DFT results

AM05 predicts that ordered ScP0.25As0.75 (Cmmm) (+1.5% uniaxial strain along [010]) has a density of states within about 0.2 eV of the Fermi level of 0.134 states/eV per atom.

PBEsol gives CaAuCuSi2 (F222) a volume of 17.1 Å³/atom.

SG4 gives CaPd2 (Imma) a volume of 19.7 Å³/atom.

MACE-MPA-0 (machine-learned potential) predicts that Nb4Ni (C2/m) (on the lattice of Nb4Pd) (remark: without LO-TO splitting) has a highest zone-center phonon frequency of 172 cm-1.

LDA predicts that ordered Zn0.4Hg0.6Te (I-4m2) (remark: doubtful: it includes the strain energy of another functional's geometry) has a formation energy of -0.12 eV/atom.

HISS gives Pb4CoCuAg2N2 (I4/mmm) (remark: without LO-TO splitting) a highest zone-center phonon frequency of 1006 cm-1.

B1WC predicts that MgSO4 (I-4) (+0.5% uniaxial strain along [001]) has a theoretical smallest direct gap of 7.439 eV, an energy relative to the unstrained cell of 0.033 meV/atom and a uniaxial stress, positive in tension of 0.082 GPa.

HSE06 gives ordered Mo1.5W0.5N (Pmm2) (+2% uniaxial strain along [001], other dimensions held) (remark: without LO-TO splitting) a highest zone-center phonon frequency of 587 cm-1.

HSE06+D3(BJ) gives SbN9 (R-3) (at 6 GPa) a lowest optical phonon at the zone centre (negative if imaginary) of 83.53 cm⁻¹.

HISS gives LiRuBi2O6 (R3) (remark: not the ground state) a largest spin moment on one atom of 1.835 μB.

LDA predicts that LaO2 (C2/m) has a lowest optical phonon at the zone centre (negative if imaginary) of 106.3 cm⁻¹.

LDA predicts that SnSi4Ge2C3 (Cm) has a density of states within about 0.4 eV of the Fermi level of 0.095 states/eV per atom.

r²SCAN predicts that ordered Sn0.375Ge0.625 (Cm) has a lattice constant a of 15.80 Å, a lattice constant b of 4.242 Å, a lattice constant c of 7.344 Å, a density of 5.474 g/cm³, a mean distance to the nearest neighbour of 2.536 Å and a β of the conventional cell of 117.6 °.

PBEsol gives BaZnAl3 (I-4m2) a resistivity times mean free path, ρλ (in the basal plane) of 16.60 10⁻¹⁶ Ω m², a resistivity times mean free path, ρλ (along c) of 19.52 10⁻¹⁶ Ω m², a Poisson's ratio (Hill average) of 0.242, a longitudinal speed of sound in a polycrystal of 4.892 km/s, a transverse speed of sound in a polycrystal of 2.853 km/s and an elastic Debye temperature of 334.3 K.

PET-OMAD-S (machine-learned potential) gives YScAu2Ga2 (P-3m1) a bulk modulus of 98 GPa.

rVV10 predicts that NbPt2S6 (C2/m) (remark: without LO-TO splitting) has a highest zone-center phonon frequency of 328 cm-1.